formula, space group, theory, remark, excess enthalpy over a mechanical mixture of R-3c K3AuSe2 and R-3c K3AuS2 [meV atom⁻¹]
K3AuSeS, "R3c, rhombohedral", SOGGA11, doubtful: it includes the strain energy of another functional's geometry, 1.023